First-principles data

Formula & Space group & Case & Theory & Remark & Result \\
\hline
iron palladium (FePd) & R-3m & (11-20) facet, 9.5 Å slab & GGA-PBEsol & doubtful: it includes the strain energy of another functional's geometry & surface energy 2.0 J/m² \\
MnP-type platinum monogermanide & - & (001) facet, 12.1 Å slab & AM05 & - & work function 4.5 eV \\